crystal & space group & case & method & ionization energy [eV] & measured \\
\hline
hexagonal CdTe (11-20) surface & - & 14.0 Å film & DFT (PBE) & 5.35 & CdTe (F-43m): ionisation energy = 5.8 eV \\
InTe & P63/mmc & 2D sheet, 2 layers & HSE06@PBE & 5.32 & - \\
PtS2 & P-3m1 & sheet, 1 layer & DFT-LDA & 6.53 & - \\
BN & P-6m2 & sheet, 5 layers & PBE0@PBE & 6.96 & - \\